Calculated properties

In experiments on NaNO3 (R-3c), the density is 2.2 g/cm³ (nitratine) and the cohesive energy is 1795.4 kJ/mol (enthalpy of atomisation at 298.15 K). nitratine (NaNO₃) was studied in r²SCAN, where its calculated density equals 2.32 g cm⁻³, its energy relative to the most stable decomposition products equals -249 meV atom⁻¹ and its cohesive energy equals 3.88 eV/atom.

HfNiLi₂O₄ (space group No. 119) was studied in r²SCAN, where its calculated density equals 6.94 g cm⁻³, its energy relative to the most stable decomposition products equals 12 meV atom⁻¹ and its cohesive energy equals 5.73 eV/atom.

ordered Rb₀.₅K₀.₅Fe₂O₄ (space group No. 149) was studied in r2SCAN+U, where its calculated density equals 3.34 g cm⁻³ and its energy relative to the most stable decomposition products equals 128 meV atom⁻¹.

AlCa₂SbO₆ (space group No. 14) was studied in r²SCAN, where its calculated density equals 4.90 g cm⁻³, its energy relative to the most stable decomposition products equals -12 meV atom⁻¹ and its cohesive energy equals 5.53 eV/atom.

Within r2SCAN+rVV10, PtNaCsAs₂ (space group No. 63) is found to have a calculated density of 6.25 g cm⁻³ and a cohesive energy of 3.43 eV/atom.

AgNS₂O₄F₂ (space group No. 5) was studied in r²SCAN, where its calculated density equals 3.27 g cm⁻³, its energy relative to the most stable decomposition products equals 128 meV atom⁻¹ and its cohesive energy equals 3.73 eV/atom.

Within r2SCAN+rVV10, TiNI (space group Pca21) is found to have a calculated density of 4.08 g cm⁻³, an energy relative to the most stable decomposition products of 118 meV atom⁻¹ and a cohesive energy of 4.99 eV/atom.

VCsO₂ (space group No. 122) was studied in r2SCAN+U+rVV10, where its calculated density equals 4.88 g cm⁻³.